At the DFT-r2SCAN level, Hf6PtAl2 (P-62m) shows a DOS at E<sub>F</sub> of 0.70 per eV per atom. According to DFT-r2SCAN, BaSr<sub>5</sub>Au<sub>4</sub> (C2/m, #12) has a DOS at E<sub>F</sub> of 0.71 per eV per atom. At the DFT-r2SCAN level, YPt<sub>2</sub>Si<sub>2</sub> (P4/nmm, #129) shows a DOS at E<sub>F</sub> of 0.44 per eV per atom. According to DFT-r2SCAN, SrMgZnGa<sub>2</sub> (I-4m2, #119) has a DOS at E<sub>F</sub> of 0.36 per eV per atom. According to DFT-r2SCAN, Ti<sub>2</sub>VMo<sub>3</sub> (Cmmm, #65) has a DOS at E<sub>F</sub> of 1.45 per eV per atom. According to DFT-r2SCAN, Mg<sub>3</sub>Zn<sub>8</sub>Ga (R3m, #160) has a DOS at E<sub>F</sub> of 0.28 per eV per atom. According to DFT-r2SCAN, Ti<sub>4</sub>GaGe<sub>7</sub> (I-4m2, #119) has a DOS at E<sub>F</sub> of 0.21 per eV per atom. According to r2SCAN+U+rVV10, Cu<sub>2</sub>CoBr<sub>5</sub> (Cm, #8) has a DOS at E<sub>F</sub> of 0.37 per eV per atom.